two-atom system of uncharged Al and K in free space, lowest-energy state found, with respect to the isolated atoms; scalar-relativistic PBE0 (remark: not checked against measurements); two-body interaction energy at 0.9 Å separation 113.3 eV; two-body interaction energy at 1 Å separation 79.49 eV; two-body interaction energy at 1.1 Å separation 54.27 eV; two-body interaction energy at 1.2 Å separation 36.84 eV; two-body interaction energy at 1.3 Å separation 25.18 eV; two-body interaction energy at 1.4 Å separation 17.46 eV